gas-phase dissociative ionization e⁻ + Hhfac → CF3C(O)CHC(CF2)OH + F⁺ + 2 e⁻, parent molecule: hexafluoroacetylacetone (enol); r²SCAN-D4//ωB97X-D3(BJ); thermochemical threshold energy at 0 K: 22.13 eV
gas-phase dissociative electron attachment e⁻ + TiF2(NMe2) → TiF2 + NMe2⁻; ωB97M-V//ωB97X-D3(BJ) (remark: not checked against measurements); thermochemical threshold energy at 0 K: 3.12 eV
the gas-phase dissociative ionization e⁻ + SeF3 → SeF2 + F⁺ + 2 e⁻; PBE0-D3(BJ)//ωB97X-D3(BJ) (remark: not checked against measurements); thermochemical threshold energy at 0 K: 20.18 eV
the gas-phase dissociative electron attachment e⁻ + Mo(CO)5(PF3) → Mo(CO)5⁻ + PF3; ωB97M-V//ωB97X-D3(BJ) (remark: not checked against measurements); thermochemical threshold energy at 0 K: -0.18 eV
gas-phase dissociative ionization e⁻ + SiH(NMe2)3 → SiH(NMe2)2⁺ + NMe2 + 2 e⁻; ωB97M-V//ωB97X-D3(BJ) (remark: not checked against measurements); thermochemical threshold energy at 0 K: 9.52 eV
gas-phase ion-pair formation e⁻ + ZrMe2 → ZrMe⁺ + CH3⁻ + e⁻; r²SCAN-D4//ωB97X-D3(BJ) (remark: not checked against measurements; a ground state's spin is unsure); thermochemical threshold energy at 0 K: 9.22 eV
the gas-phase dissociative ionization e⁻ + GeCl2(NMe2)2 → GeCl(NMe2)2⁺ + Cl + 2 e⁻; B2GP-PLYP-D3(BJ)//ωB97X-D3(BJ) (remark: not checked against measurements); thermochemical threshold energy at 0 K: 10.41 eV
electron-induced loss of a singly charged fluorine cation from gas-phase BH2F leaving neutral BH2 and 2 free electrons; PBE0-D3(BJ)//ωB97X-D3(BJ) (remark: not checked against measurements); thermochemical threshold energy at 0 K: 24.54 eV
electron-impact dissociative attachment of PtI4 gas forming PtI3 and I⁻; CCSD(T)//ωB97X-D3(BJ) (remark: not checked against measurements); thermochemical threshold energy at 0 K: -1.99 eV
the gas-phase dissociative ionization e⁻ + Ir(SiH3)(CO)2 → Ir(SiH3)(CO) + CO⁺ + 2 e⁻; PBE0-D3(BJ)//ωB97X-D3(BJ) (remark: not checked against measurements); thermochemical threshold energy at 0 K: 16.15 eV
gas-phase dissociative ionization e⁻ + MoCp2Me → MoCp2 + CH3⁺ + 2 e⁻; B2GP-PLYP-D3(BJ)//ωB97X-D3(BJ) (remark: not checked against measurements); thermochemical threshold energy at 0 K: 11.68 eV
electron-induced loss of a singly charged hydrogen cation from gas-phase HCNH leaving neutral HNC and 2 free electrons, parent molecule: iminomethyl radical; B2GP-PLYP-D3(BJ)//ωB97X-D3(BJ) (remark: not checked against measurements); thermochemical threshold energy at 0 K: 14.94 eV
gas-phase dissociative electron attachment e⁻ + Ru(CO)(NH3) → Ru(NH3)⁻ (as loosely held pieces) + CO; ωB97M-V//ωB97X-D3(BJ) (remark: not checked against measurements); thermochemical threshold energy at 0 K: 1.91 eV
the gas-phase dissociative ionization e⁻ + SiH(OMe)3 → Si(OMe)3⁺ + H + 2 e⁻; B2GP-PLYP-D3(BJ)//ωB97X-D3(BJ) (remark: not checked against measurements); thermochemical threshold energy at 0 K: 10.02 eV
electron-attachment-induced CO loss from gas-phase Ir(CO)2 giving Ir(CO)⁻; B2GP-PLYP-D3(BJ)//ωB97X-D3(BJ) (remark: not checked against measurements; includes a large, rough spin-orbit shift); thermochemical threshold energy at 0 K: 0.61 eV
the gas-phase ion-pair formation e⁻ + SiMeF → SiMe⁺ + F⁻ + e⁻; PBE0-D3(BJ)//ωB97X-D3(BJ) (remark: not checked against measurements); thermochemical threshold energy at 0 K: 9.98 eV
electron-impact dissociative attachment of TeBr2 gas forming TeBr and Br⁻; B2GP-PLYP-D3(BJ)//ωB97X-D3(BJ) (remark: not checked against measurements); thermochemical threshold energy at 0 K: -1.22 eV
electron-impact ion-pair formation from gas-phase Au(CO) giving CO⁺ + Au⁻; ωB97M-V//ωB97X-D3(BJ) (remark: not checked against measurements; unsure, as CCSD(T) disagrees); thermochemical threshold energy at 0 K: 12.78 eV
gas-phase dissociative ionization e⁻ + ZrEt → Zr + C2H5⁺ + 2 e⁻; PBE0-D3(BJ)//ωB97X-D3(BJ) (remark: not checked against measurements; a ground state's spin is unsure; an atom's spin-orbit lowering may be too small); thermochemical threshold energy at 0 K: 10.64 eV
the gas-phase dissociative electron attachment e⁻ + Sb(vinyl)2 → Sb(vinyl) + C2H3⁻; r²SCAN-D4//ωB97X-D3(BJ) (remark: not checked against measurements); thermochemical threshold energy at 0 K: 2.11 eV
gas-phase dissociative ionization e⁻ + ZnCl2(OMe2) → ZnCl(OMe2) + Cl⁺ + 2 e⁻; ωB97M-V//ωB97X-D3(BJ) (remark: not checked against measurements); thermochemical threshold energy at 0 K: 17.66 eV
electron-impact dissociative attachment of PH2(NH2) gas forming PH(NH2) and H⁻; CCSD(T)//ωB97X-D3(BJ) (remark: not checked against measurements; a structure keeps a stray imaginary mode); thermochemical threshold energy at 0 K: 2.46 eV
the gas-phase dissociative ionization e⁻ + RuO2 → RuO + O⁺ + 2 e⁻; ωB97M-V//ωB97X-D3(BJ) (remark: not checked against measurements); thermochemical threshold energy at 0 K: 19.01 eV
gas-phase dissociative ionization e⁻ + CH2=CMeCOOMe → CH3OC(O)CCH2⁺ (rearranged) + CH3 + 2 e⁻, parent molecule: methyl methacrylate; CCSD(T)//ωB97X-D3(BJ); thermochemical threshold energy at 0 K: 12.52 eV
electron-induced loss of a singly charged chlorine cation from gas-phase ZrCl4(CO) leaving neutral ZrCl3(CO) and 2 free electrons; r²SCAN-D4//ωB97X-D3(BJ) (remark: not checked against measurements); thermochemical threshold energy at 0 K: 17.36 eV
gas-phase electron-impact dissociative ionization ZnH(OH) + e⁻ → OH⁺ + ZnH + 2e⁻; r²SCAN-D4//ωB97X-D3(BJ) (remark: not checked against measurements); thermochemical threshold energy at 0 K: 17.23 eV
gas-phase dissociative electron attachment e⁻ + Te(tBu)F → Te(tBu) + F⁻; B2GP-PLYP-D3(BJ)//ωB97X-D3(BJ) (remark: not checked against measurements); thermochemical threshold energy at 0 K: 0.21 eV
the gas-phase dissociative ionization e⁻ + NbOBr2 → NbOBr + Br⁺ + 2 e⁻; CCSD(T)//ωB97X-D3(BJ) (remark: not checked against measurements; some of this molecule's thresholds have a large triples correction); thermochemical threshold energy at 0 K: 15.91 eV
SiHFBr⁺ formation from gas-phase SiHF2Br (e⁻ + SiHF2Br → SiHFBr⁺ + F + 2e⁻); B2GP-PLYP-D3(BJ)//ωB97X-D3(BJ) (remark: not checked against measurements); thermochemical threshold energy at 0 K: 14.58 eV
the gas-phase dissociative electron attachment e⁻ + InHMeCl → InMeCl + H⁻; B2GP-PLYP-D3(BJ)//ωB97X-D3(BJ) (remark: not checked against measurements); thermochemical threshold energy at 0 K: 2.27 eV
the gas-phase ion-pair formation e⁻ + Pt(CO)2(NH3) → Pt(CO)(NH3)⁻ + CO⁺ + e⁻; B2GP-PLYP-D3(BJ)//ωB97X-D3(BJ) (remark: not checked against measurements); thermochemical threshold energy at 0 K: 14.28 eV
neutral loss of SiH3O on electron ionization of gaseous AlCl(OSiH3) (products: AlCl⁺ + SiH3O + 2 e⁻); PBE0-D3(BJ)//ωB97X-D3(BJ) (remark: not checked against measurements); thermochemical threshold energy at 0 K: 12.78 eV